Q: What does r²SCAN+rVV10 give for Ni₂InSn₂ [Pmmn]?
A: The volume is 17.8 Å³/atom.

Q: What does PBEsol give for Co3Pd [P-6m2]?
A: The volume is 11.6 Å³/atom.

Q: What does r²SCAN+D3(BJ) give for Nb₄Se₃S₅ [Cm]?
A: The volume is 20.4 Å³/atom.

Task: estimate the PBEsol result for Ti₈Si [I4/mmm].
Answer: volume 15.9 Å³/atom